Calculated properties

r2SCAN meta-GGA predicts that monoclinic CdNa2SiSe2Te2 (space group C2) has a static dielectric constant κ of 12.2.
DFT (PBEsol) predicts that rhombohedral InLi2RbCl6 (space group R-3) has a one-third of the trace of the high-frequency dielectric tensor of 2.671, a directionally averaged long-wavelength refractive index of 1.634 and a linear birefringence (e-ray index minus o-ray index) of -0.115.
B3PW91 predicts that orthorhombic Cu2AgPS4 (space group Pmn21) ((001)-plane biaxial strain: +1.6%) has a calculated band gap of 2.72 eV.
DFT (PBEsol) predicts that monoclinic Al5P3As2 (space group Cm) (remark: without LO-TO splitting) has a highest-frequency Γ mode without LO–TO splitting of 429 cm-1.